Computed values

C15 Laves phase BaPd₂ was studied in HSE06+SOC, where its undoped conductivity over relaxation time (300 K) equals 86 ×10¹⁸ per Ω m s, its undoped conductivity over relaxation time (600 K) equals 88 ×10¹⁸ per Ω m s and its undoped conductivity over relaxation time (900 K) equals 92 ×10¹⁸ per Ω m s.

monoclinic Sr₂FeRuO₆ [C2/m] was studied in r2SCAN+U, where its vibrational free energy (50 K) equals 58 meV/atom, its vibrational free energy (100 K) equals 56 meV/atom, its vibrational free energy (200 K) equals 45 meV/atom, its vibrational free energy (298 K) equals 26 meV/atom, its vibrational free energy (600 K) equals -70 meV/atom and its vibrational free energy (1000 K) equals -254 meV/atom.

half-Heusler ZrIrAs was studied in r²SCAN, where its mean longitudinal polar phonon equals 27 meV.

CdBeTe2 [I-42d] was studied in r2SCAN and r2SCAN+rVV10, where its static dielectric constant equals 9.9.

cubic Sc₂GeSe₄ [Fd3̄m] was studied in r2SCAN+rVV10, where its formation energy equals -1.39 eV per atom.

Within r2SCAN+SOC, tetragonal RuGa₃ [P4₂/mnm] (remark: The undoped crystal's own electrons and holes change the coefficient by 10 μV/K or more up to 10¹⁸ per cm³ at 600 K and up to 10¹⁹ at 900 K, and the second set's often at heavier doping and lower temperature too. Those values hang on the gap, and on giving electrons and holes the same relaxation time. HSE06 gives these bands a gap of 0.80 eV) is found to have a undoped conductivity over relaxation time (a, 300 K) of 3.5e-05 ×10¹⁸ per Ω m s, a undoped conductivity over relaxation time (a, 600 K) of 0.029 ×10¹⁸ per Ω m s, a undoped conductivity over relaxation time (a, 900 K) of 0.36 ×10¹⁸ per Ω m s, a undoped conductivity over relaxation time (c, 300 K) of 5.6e-05 ×10¹⁸ per Ω m s, a undoped conductivity over relaxation time (c, 600 K) of 0.047 ×10¹⁸ per Ω m s and a undoped conductivity over relaxation time (c, 900 K) of 0.56 ×10¹⁸ per Ω m s.

P-type carriers in tetragonal CuN₃ (cuprous azide) [I4₁/amd] was studied in r2SCAN+SOC (remark: The undoped crystal's own electrons and holes change the coefficient by 10 μV/K or more up to 10¹⁸ per cm³ at 900 K, and the second set's often at heavier doping and lower temperature too. Those values hang on the gap, and on giving electrons and holes the same relaxation time. r2SCAN usually makes a gap too narrow. HSE06 gives these bands a gap of 2.03 eV), where its highest power factor over relaxation time (300 K) equals 7.4 ×10¹⁰ W/(m K² s), its highest power factor over relaxation time (600 K) equals 26 ×10¹⁰ W/(m K² s) and its highest power factor over relaxation time (900 K) equals 47 ×10¹⁰ W/(m K² s).

post-perovskite magnesium metagermanate was studied in r²SCAN, where its mean longitudinal polar phonon equals 77 meV.

monoclinic CrVF₅ [C2/c] was studied in r2SCAN+U and HSE06, where its highest polar longitudinal frequency equals 734 cm-1.

Within r2SCAN+rVV10, orthorhombic C₆ON₂S₄F [Cmc2₁] is found to have a vibrational free energy (50 K) of 111 meV/atom, a vibrational free energy (100 K) of 109 meV/atom, a vibrational free energy (200 K) of 101 meV/atom, a vibrational free energy (298 K) of 86 meV/atom, a vibrational free energy (600 K) of 15 meV/atom and a vibrational free energy (1000 K) of -128 meV/atom.

Within r²SCAN, CaCrO4 [I41/a] is found to have a mean on site force constant (Ca) of 91 N/m, a mean on site force constant (Cr) of 969 N/m and a mean on site force constant (O) of 262 N/m.

Within r²SCAN, double perovskite Ca₂GaTaO₆ is found to have an electronic permittivity of 4.19, an ionic permittivity of 20.0, a refractive index of 2.05, a birefringence of 0.016, a reflectance below the gap of 0.118 and an electronic polarisability of 14.1 Å³ per formula unit.

orthorhombic NaIO₂F₂ [Cmcm] (at 300 kelvin) was studied in r²SCAN, where its lattice thermal conductivity equals 1.6 W/(m K), its isotopically pure lattice thermal conductivity equals 1.6 W/(m K), its lattice thermal conductivity in 100 nm grains equals 1.4 W/(m K), its lattice thermal diffusivity equals 0.71 mm²/s, its isochoric heat capacity equals 2.21 MJ/(m³ K) and its heat capacity weighted anharmonic linewidth percent of frequency equals 7.6.

orthorhombic Mg₂OS [Pmmn] was studied in r²SCAN, where its computed least direct gap equals 3.94 eV.

Within HSE06+SOC, p-type carriers in tetragonal Ag₂MgGeS₄ [I4̄] is found to have a Seebeck coefficient at 600 K (doping 1e+18 per cm³) of 784 μV/K, a Seebeck coefficient at 600 K (doping 1e+19 per cm³) of 585 μV/K, a Seebeck coefficient at 600 K (doping 1e+20 per cm³) of 388 μV/K and a Seebeck coefficient at 600 K (doping 1e+21 per cm³) of 192 μV/K.

Experiment gives Na2Sn(OH)6 (R-3) a refractive index of 1.568 (at 589 nm, middle principal value). rhombohedral Na₂Sn(OH)₆ (sodium hexahydroxostannate(IV)) [R3̄] was studied in HSE, where its electronic permittivity equals 2.46, its refractive index equals 1.57, its birefringence equals 0.002, its reflectance below the gap equals 0.049 and its electronic polarisability equals 10.9 Å³ per formula unit.

Conduction electrons in tetragonal AgCuAl₂S₄ [I4̄2m] was studied in r2SCAN+SOC, where its Seebeck coefficient at 300 K (doping 1e+18 per cm³) equals -319 μV/K, its Seebeck coefficient at 300 K (doping 1e+19 per cm³) equals -140 μV/K and its Seebeck coefficient at 300 K (doping 1e+20 per cm³) equals -38 μV/K.

Within r2SCAN+SOC, p-type carriers in rhombohedral Cs₂NaAl₃F₁₂ [R3̄m] (remark: The holes are so heavy that they may hop rather than move in bands, which the calculation assumes) is found to have a Seebeck coefficient at 300 K (doping 1e+18 per cm³) of 827 μV/K, a Seebeck coefficient at 300 K (doping 1e+19 per cm³) of 628 μV/K, a Seebeck coefficient at 300 K (doping 1e+20 per cm³) of 430 μV/K and a Seebeck coefficient at 300 K (doping 1e+21 per cm³) of 230 μV/K.

orthorhombic Cs₂AgNbS₄ [Fddd] (at 300 kelvin) was studied in r2SCAN+rVV10, where its median speed (heat carriers along the worst direction) equals 0.97 km/s and its median lifetime (heat carriers along the worst direction) equals 15 ps.

Within r²SCAN, Ga7AlAs8 [F-43m] (at 300 K) is found to have a lattice thermal conductivity of 33 W/(m K), an isotopically pure lattice thermal conductivity of 34 W/(m K), a lattice thermal conductivity in 100 nm grains of 12 W/(m K), a lattice thermal diffusivity of 20 mm²/s, an isochoric heat capacity of 1.68 MJ/(m³ K) and a heat capacity weighted anharmonic linewidth percent of frequency of 0.40.

Within r²SCAN, tetragonal AcOBr (actinium oxybromide) [P4/nmm] is found to have a strongest infrared line of 281 cm-1, a strongest infrared line's intensity of 1143 km/mol, a total infrared intensity of 1655 km/mol and a highest polar longitudinal frequency of 500 cm-1.

monoclinic MnP₂O₈ [C2/c] (at 600 kelvin) was studied in r2SCAN+U, where its lattice thermal conductivity equals 4.3 W/(m K), its isotopically pure lattice thermal conductivity equals 4.3 W/(m K), its lattice thermal conductivity in 100 nm grains equals 3.6 W/(m K), its lattice thermal diffusivity equals 1.5 mm²/s, its isochoric heat capacity equals 2.85 MJ/(m³ K) and its heat capacity weighted anharmonic linewidth percent of frequency equals 2.9.

Within r2SCAN+rVV10, monoclinic GeSeS [P2₁/c] (at 600 kelvin) is found to have a lattice thermal conductivity within one 100 nm grain (a) of 0.48 W/(m K), a lattice thermal conductivity within one 100 nm grain (b) of 0.99 W/(m K) and a lattice thermal conductivity within one 100 nm grain (c) of 1.6 W/(m K).

cinnabar-type HgSe [P3221] was studied in HSE06+SOC, where its undoped conductivity over relaxation time (a, 900 K) equals 0.0015 ×10¹⁸ per Ω m s and its undoped conductivity over relaxation time (c, 900 K) equals 0.0019 ×10¹⁸ per Ω m s.